We ran r2SCAN on Li3Pt4Ge (space group I4/mmm) and found that its shear modulus G is 69 GPa and its Young's modulus is 180 GPa.
When Cu2ZnTiS4 (space group I-4, no. 82) (temperature: 600, bands: hse06, doping: 21) is calculated with Boltzmann transport with scattering in proportion to the density of states (r2SCAN's bands fitted to HSE06's, with spin-orbit coupling), the n-type Seebeck coefficient S (n = 10²¹ cm⁻³, T = 600 K, τ⁻¹ ∝ DOS) is -8 μV/K and the thermopower at 600 K for hole doping of 10²¹ cm⁻³ in the DOS scattering model is 128 μV/K.
When CaNiC (space group P42/mmc, no. 131) is calculated with r2SCAN, the ΔEf is -0.04 eV atom⁻¹.
We ran r2SCAN on Yb2HfO4 (space group Pbam, no. 55) and found that its density ρ is 10.66 g cm⁻³, its decomposition energy (negative if stable) is 6 meV atom⁻¹ and its cohesive energy is 6.59 eV atom⁻¹.
When LiTiO2 (space group P-4m2) is calculated with r2SCAN, the magnetic moment is 0.06 μB per atom.
When AlSnGeSb (space group R3m, no. 160) (temperature: 300) is calculated with r2SCAN+rVV10, the κL along the highest-κ direction at 300 K (r2SCAN, BTE) is 28.08 W m⁻¹ K⁻¹, the directionally averaged lattice thermal conductivity κl at 300 K for a monoisotopic composition (Peierls–Boltzmann equation, r2SCAN) is 27.58 W m⁻¹ K⁻¹, the proportion of heat-carrying phonon scattering due to four-phonon interactions in an r2SCAN BTE calculation at 300 K is 14.1 %, the cutoff MFP giving half of the total lattice thermal conductivity at 300 K by the BTE with the r2SCAN meta-GGA is 191.8 nm, the lattice thermal conductivity along the a axis at 300 K from the Boltzmann transport equation with r2SCAN is 28.08 W m⁻¹ K⁻¹ and the b-axis lattice thermal conductivity at 300 K from the Boltzmann transport equation with r2SCAN is 28.08 W m⁻¹ K⁻¹.
We ran rev-vdW-DF2 on SrPb2BiAuS5 (space group Cm, no. 8) (remark: with spin-orbit coupling) and found that its decomposition energy (negative if stable) is 52 meV atom⁻¹.
When Bi3S4Br (space group C2/m) is calculated with r2SCAN, the magnetic moment is 0.00 μB per atom.
We ran Boltzmann transport with scattering in proportion to the density of states (r2SCAN's bands fitted to HSE06's, with spin-orbit coupling) on Li3N (lithium nitride) (space group Pm-3m, no. 221) (temperature: 600, bands: hse06, doping: 21) and found that its thermopower at 600 K for hole doping of 10²¹ cm⁻³ in the DOS scattering model is 134 μV/K.
When Ti3V2O11 (space group C2/c) is calculated with r2SCAN+U, the K0 is 180 GPa.
We ran Boltzmann equation in PET-MAD, on a structure that the potential relaxed and DFT didn't on Mg2CdPo3 (space group Cmc21, no. 36) (temperature: 300) and found that its MLIP-BTE ⟨κ_lat⟩ at 300 K is 3.47 W m⁻¹ K⁻¹, its MLIP-BTE lattice thermal conductivity κL in the best-conducting direction at 300 K is 4.05 W m⁻¹ K⁻¹, its lattice thermal conductivity along the least conductive direction at 300 K (BTE, machine-learned potential) is 2.95 W m⁻¹ K⁻¹, its ratio of maximum to minimum directional lattice thermal conductivity at 300 K from the Boltzmann transport equation with a machine learning interatomic potential is 1.37, its average isotopically pure lattice thermal conductivity at 300 K (BTE, machine-learning potential) is 3.49 W m⁻¹ K⁻¹ and its average phonon linewidth-to-frequency ratio at 300 K from the Boltzmann transport equation with a machine-learned interatomic potential is 1.98 %.
When Sr2Pr3As4Br (space group P63/mmc, no. 194) is calculated with r2SCAN+rVV10, the K0 is 53 GPa.
We ran harmonic phonons (r2SCAN+U, with PBEsol+U's Born charges) on K3FeO4 (potassium ferrate(V)) (space group Pnma, no. 62) and found that its minimum Γ-point optical phonon frequency using r2SCAN with a Hubbard U correction (imaginary modes negative) is -92 cm⁻¹, its highest Γ-point phonon frequency without LO-TO splitting (r2SCAN+U) is 773 cm⁻¹, its minimum phonon frequency over cell-doubling q-points calculated with r2SCAN+U (negative values indicate imaginary modes) is -80 cm⁻¹, its lowest phonon frequency ω_min in r2SCAN+U (negative if imaginary, otherwise set to 0) is -92 cm⁻¹ and its upper limit of the r²SCAN+U phonon spectrum is 794 cm⁻¹.
We ran phonons alone in PBEsol, with the spins held in order, at 300 K on FeCo6Cu (space group Fm-3m) and found that its ρph(300 K) is 3.89 μΩ-cm and its electronic mean free path ℓ (300 K, phonon scattering only) is 40.2 nm.
When AgMgScSe3 (space group R3m, no. 160) is calculated with r2SCAN, the magnetic moment is 0.00 μB per atom.
We ran r2SCAN+rVV10, from the Fermi surface on Te3Se4 (space group R-3m, no. 166) and found that its average plasma frequency is 9.19 eV.
When BiNbO4 (bismuth niobate) (space group P2/c, no. 13) is calculated with r2SCAN+rVV10, the K0 is 143 GPa.
When the (010) surface of GdAlO3 perovskite (space group Pnma) is calculated with r2SCAN, the surface energy per unit area is 1.66 J m-2.
When perovskite GdTiO3 is calculated with r2SCAN+U, the ΔEf is -3.55 eV atom⁻¹.
When LiW2O6 (space group P42/mnm, no. 136) is calculated with r2SCAN, the magnetic moment is 0.03 μB per atom.
We ran PBEsol on Lu3Sc2Ge3 (space group P63/mcm, no. 193) and found that its shear modulus G is 69 GPa and its Young's modulus is 164 GPa.
We ran r2SCAN on BeAlSiO3N (space group P21/m) and found that its theoretical E_gap is 5.44 eV.
When the (0001) surface of PbSc3Te6 (space group R-3, no. 148) is calculated with r2SCAN, the electron work function is 4.86 eV.
When KNbS2 (space group P63/mmc) is calculated with r2SCAN, the ε_elec from r2SCAN is 10.22.
We ran r2SCAN on AlNbO3 (space group P-1, no. 2) and found that its maximum magnetic moment on an individual atom is 0.14 μ_B and its net magnetization is 0.00 T.
We ran AMSET (on r2SCAN's bands) on Ruddlesden-Popper barium orthostannate (wavelength: 193, thickness: 2000, diameter: 80, bias: 5, gap: HSE06, bands: semilocal) and found that its photodiode electron mobility μn is 51.3 cm2/V·s and its μp in the photodiode is 3.7 cm2/V·s.
When TlCu2SbS4 (space group Ama2, no. 40) is calculated with HSE06, the theoretical E_gap is 2.01 eV.
When GeW2S6 (space group P-3m1) is calculated with r2SCAN+rVV10, the K0 is 55 GPa.
We ran HSE06 on YWN3 (space group C2/c, no. 15) and found that its electronic contribution to the dielectric constant is 6.00, its lowest zone-center optical phonon frequency is 68 cm⁻¹ and its wavenumber of the highest vibrational mode at the Brillouin zone center with TO–LO splitting is 1075 cm⁻¹.
We ran r2SCAN+D4 on AsTe2 (space group P-3m1, no. 164) and found that its density ρ is 6.29 g cm⁻³, its decomposition energy (negative if stable) is 106 meV atom⁻¹ and its Fermi-level density of states is 0.61 per eV per atom.
When AgGaAl4 (space group Cmcm, no. 63) is calculated with optB86b-vdW, the magnetic moment is 0.00 μB per atom.
We ran Boltzmann equation in PET-MAD, on a structure that the potential relaxed and DFT didn't on cristobalite-type BAsO4 (space group I-4) (temperature: 300) and found that its fractional contribution of the wave-like channel to κph at T = 300 K from the BTE using a machine-learning potential (MLP) is 0.21 %, its 4-phonon scattering normalised by total scattering for heat-transporting modes at 300 K (phonon Boltzmann equation, MLFF) is 9.1 %, its thermal-conductivity-weighted median phonon mean free path at 300 K from the BTE with a machine-learning interatomic potential is 75.3 nm, its κph(300 K) along a from Boltzmann transport with a machine-learned force field is 43.92 W m⁻¹ K⁻¹, its MLIP-BTE κl ∥ b at 300 K is 43.92 W m⁻¹ K⁻¹ and its phonon thermal conductivity along the c axis at 300 K from the BTE with an ML potential is 36.94 W m⁻¹ K⁻¹.